First-principles data

8-cation-layer α-Al₂O₃(0001) slab (corundum, R3̄c) in vacuum, orientation given for a 4.8 × 4.8 × 13.0 Å bulk cell, 1 × 2 nitrogen atoms replacing 1 × 3 oxygen atoms per 20 Å² cell on each face / one-shot HSE06 on r²SCAN+rVV10 orbitals and geometries (remark: not checked against measurements; it may have no barrier to the lower form; only metastable; the k-mesh can miss a band edge) / ionisation energy (face with the higher vacuum level): 7.48 eV / ionisation energy (face with the lower vacuum level): 6.27 eV / electron affinity (face with the higher vacuum level): 3.89 eV / electron affinity (face with the lower vacuum level): 2.68 eV / computed band gap (counting any surface states): 3.59 eV
oxygen interstitial (O_i) in low-density amorphous InGaZnO₄, density 4.75 g/cc, site forming a peroxide in charge state 0, one O bonded to Ga (1.91 Å) and Zn (2.03 Å), the other to Ga (1.89 Å) and Zn (2.20 Å) / HSE06 (remark: a learned potential made the glass; not checked against measurements, and a related check on crystals missed; a single hole may be bound too weakly; one site in one model; a lower form of another sort isn't counted) / effective correlation energy U: -0.96 eV
Hf₀.₅Zr₀.₅O₂:Lu (Pca2₁, 6.25% cation-site substitution, 1.56% of O sites vacant for charge balance), no applied stress, random alloy modelled by one Hf₁₅Zr₁₅Lu₂O₆₃ SQS, single-domain, axis convention: 1 the longest axis, 3 parallel to P on the fluorite-referenced branch / HSE06 (remark: not checked against measurements) / piezoelectric constant d33: -1.4 pm/V / piezoelectric constant d31: -3.2 pm/V / piezoelectric constant d32: -2.0 pm/V / piezoelectric constant d15: -3.2 pm/V / piezoelectric constant d24: 6.5 pm/V / piezoelectric constant d33,f of a clamped film (along c): -2.90 pm/V
HF-adsorbed α-cristobalite SiO₂(101) (2.5 molecules/nm² on a surface already bearing 4.9 F/nm²), 1.63 nm² surface cell / HSE06//r²SCAN+rVV10 (remark: a rebuilt layer, which a real surface needn't reach) / highest occupied level of the slab's upper half (relative to vacuum): -10.24 eV / lowest unoccupied level of the slab's upper half (relative to vacuum): -2.09 eV
an isolated pair of neutral Cd and Ba atoms, lowest electronic state found, spin-unrestricted / scalar-relativistic r²SCAN / net number of unpaired spins (0.9 Å apart): 2 / net number of unpaired spins (1 Å apart): 2 / net number of unpaired spins (1.1 Å apart): 2 / net number of unpaired spins (1.2 Å apart): 2 / net number of unpaired spins (1.3 Å apart): 2 / net number of unpaired spins (1.4 Å apart): 2
reaction CHCCH* + O* → CHCC* + OH* on the Mo(321) surface / harmonic transition-state theory on optB88-vdW//rev-vdW-DF2 (remark: the same calculation in rev-vdW-DF2 missed its lab check on barriers) / log10 of the forward rate constant in s⁻¹ (200 °C, per site at unit coverages): -1.0 / log10 of the forward rate constant in s⁻¹ (300 °C, per site at unit coverages): 1.5 / log10 of the forward rate constant in s⁻¹ (400 °C, per site at unit coverages): 3.2 / log10 of the backward rate constant in s⁻¹ (300 °C, per site at unit coverages): 3.3
gas-phase reaction Hf(MeCp)F3 → Hf(MeCp)F2 + F / ωB97M(2)//PBE0-D3(BJ) (remark: not checked against measurements) / bond dissociation enthalpy at 298 K: 648.5 kJ/mol
trinickel silicide (Ni₃Si) (Pm3̄m), Oᵢ center, most stable position, O coordination: 1 Si + 3 Ni / r2SCAN (remark: rough, from a coarse k-mesh) / relaxation volume: 11.9 Å³
SiH₂OH(ads) → SiHOH(ads) + H(ads) on Si-terminated tetragonal WSi₂(112) / optB88-vdW//rev-vdW-DF2 (remark: not checked against measurements) / reaction energy (each species adsorbed separately): -0.30 eV
substitutional defect Co_Mo in an unsupported 2H-MoTe₂ sheet one monolayer thick / HSE06 (remark: such sites, shapes and spins missed their lab check) / distance from the Co atom to its nearest neighbour, Te (charge +2): 2.57 Å / Bader charge of the Co atom (charge +2): 0.21 e / distance from the Co atom to its nearest neighbour, Te (charge +1): 2.59 Å / Bader charge of the Co atom (charge +1): 0.27 e / distance from the Co atom to its nearest neighbour, Te (charge -1): 2.58 Å / Bader charge of the Co atom (charge -1): 0.28 e
shorted FeCAP made of (001)-oriented Pca21 ZrO₂ and (0001)-oriented, nitrogen-terminated MoN electrodes, 8-cation-layer monodomain film, abrupt interfaces, NiAs-type MoN electrodes strained to match, cubic fluorite as the polarization reference / spin-polarized r²SCAN+rVV10 on geometries relaxed without spin (remark: the same calculation in r2SCAN+rVV10 missed its lab check; the electrode is strained by up to 7.6%; an electrode reconstructed; includes any change in the interface's bonding) / change in the electron barrier on polarization switching (pointing away from the electrode minus toward it): -1.48 eV
[CeCl(OH)(H₂O)₆]2+ cation in aqueous media, trigonal dodecahedral, S = 0 / ωB97M-V/SMD//B3LYP-D4 with no outer waters / HOMO energy: -10.642 eV / LUMO energy (may be a diffuse state): -2.170 eV / continuum solvation energy: -1020.3 kJ/mol / dipole moment (about the center of mass): 18.44 D
gas-phase dissociative ionization e⁻ + n-C4H10 → nPr + CH3⁺ + 2 e⁻, parent molecule: butane / ωB97M-V//ωB97X-D3(BJ) / thermochemical threshold energy at 0 K: 13.51 eV
rutile tin dioxide (P4₂/mnm), Mg(Sn) center, charge 0, spin 1, about C2v symmetry, nucleus: Sn with 6 O at 2.01 to 2.15 Å, 2.15 Å from the atom with the most spin, mean of 2 alike / PBEsol on HSE06 geometries (remark: not a gapped ground state in this method; the isotropic part lacks core polarization) / isotropic ¹¹⁹Sn hyperfine coupling a: 88.9 MHz / axial ¹¹⁹Sn hyperfine coupling b (A∥ = a + 2b): 2.02 MHz
atomic Cl adsorbed on Si-terminated tetragonal MoSi2(112) precovered with 14.5 O per nm², 1.24 nm² cell / rev-vdW-DF2 (remark: the surface itself rearranges; the layer rearranges into a higher form than its reference, and a lower one may exist; the layer has a lower arrangement that the search missed; may include a further rebuilding of the surface) / shortest bond from adsorbate Cl to surface Si: 2.01 Å
Si (Fd-3m), interstitial N at the perfect screw dislocation, Burgers vector 1/2⟨110⟩, line along ⟨110⟩, core structure: glide set, reconstructed with a double period, one defect per 15.4 Å of line / r2SCAN / distance from N to its nearest atom (at the core, charge 0): 1.73 Å / Löwdin charge of N (at the core, charge 0): -0.91 e / Hirshfeld moment of N (at the core, charge 0): 0.04 μB / distance of its best site from the core's centre (charge 0): 2.5 Å / excess Voronoi volume of its best site in the clean core (charge 0): 1.8 %
cobalt disilicide (CoSi₂) (Fm3̄m), Ga(Co) center / PBEsol (remark: not checked against measurements) / formation energy relative to that of Ga's most stable site (extreme Co-rich limit, where a native defect costs no energy): 0.94 eV / formation energy relative to that of Ga's most stable site (extreme Si-rich limit, where a native defect costs no energy): 0.00 eV / formation energy relative to that of Ga's most stable site (chemical potentials midway between their two extremes): 0.30 eV
4H-silicon carbide, V(C)–V(Si) complex, 4H polytype, charge -3, spin 1/2, on the hexagonal site of C and the quasi-cubic site of Si, about Cs symmetry, nucleus: Si with 4 C at 1.88 Å, 3.06 Å from the atom with the most spin, mean of 2 alike / DD-PBE0 on HSE06 geometries (remark: the isotropic part lacks core polarization) / isotropic ²⁹Si hyperfine coupling a: -24.6 MHz / axial ²⁹Si hyperfine coupling b (A∥ = a + 2b): -2.15 MHz
5-layer stack of BN in Ab Bc Cb Ba Ac stacking, site order: bottom to top, uppercase = anion / rev-vdW-DF2 (remark: not checked against measurements) / spacing between the facing atomic planes of layers 1 and 2 (from the bottom): 3.273 Å / spacing between the facing atomic planes of layers 2 and 3 (from the bottom): 3.275 Å / spacing between the facing atomic planes of layers 3 and 4 (from the bottom): 3.259 Å / spacing between the facing atomic planes of layers 4 and 5 (from the bottom): 3.272 Å
Hf₀.₅Zr₀.₅O₂ (orthorhombic) between two W(001) contacts, O atom (bonded to 1 W at 2.00 Å and 3 Zr at 2.12 to 2.44 Å; 1.9 Å into the orthorhombic Hf0.5Zr0.5O2 from the electrode's outer plane that the polarization points away from) in a stack / r2SCAN (remark: one small model of the interface) / Bader charge of O (ground state): -1.35 e / gain of electrons on the atom with a core hole (in the bands within about 1 eV of the Fermi level): -0.01
Ir(Me-amd)(CO)2 adsorbed on Al/Ir-terminated IrAl(110), Me-amd: N,N'-dimethylacetamidinate / rev-vdW-DF2 / zero-point energy change on adsorption: 0.04 eV / net Bader charge on the adsorbate: -1.07 e / work function change on adsorption (one adsorbate per 1.79 nm²): -0.59 eV / highest harmonic wavenumber of the adsorbate: 3086 cm-1
NaCl-type Al₀.₆₇Sc₀.₃₃N with Ge on 18.8% of cation sites, compensated by 6.25% cation-site vacancies, fully relaxed Al₂₀Sc₁₆Ge₉N₄₈ supercell, one special quasi-random structure / LDA (remark: the same calculation in r2SCAN+rVV10 missed its lab check) / energy relative to the wurtzite phase: 48.9 meV per formula unit
amorphous In-Ga-Zn oxide (In:Ga:Zn = 4:1:1), O atom (bonded to 2 In and 1 Ga; 3.51 Å from the defect) at an O vacancy holding two H (charge +2; as one H on metal and a hydroxyl; the missing O was bonded to 2 In, 1 Ga and 1 Zn; nearest metals In at 1.6 Å, Ga at 2.4 Å, In at 2.5 Å, Zn at 2.8 Å and In at 3.7 Å) / r2SCAN (remark: such values missed their lab check; a learned potential made the glass) / quadrupole coupling C_Q of ¹⁷O: 4.99 MHz / field-gradient asymmetry η: 0.23
zincblende AlN with 8.33% Ga cation substitution, fully relaxed Al₄₄Ga₄N₄₈ supercell, one special quasi-random structure / r2SCAN / lattice constant a: 4.381 Å